AlTa2HfC4 [P1, triclinic] by GGA-PBEsol => V/N 11.0 Å^3/atom
Ni4CoFe [Pm, monoclinic] by EAM (force field) => V/N 11.1 Å^3/atom
PbCaGeO4 [Fdd2, orthorhombic] by SevenNet-0 (machine-learned potential) => V/N 15.6 Å^3/atom
PdMoTa2 [P4/mmm, tetragonal] by GGA-PBEsol => V/N 16.3 Å^3/atom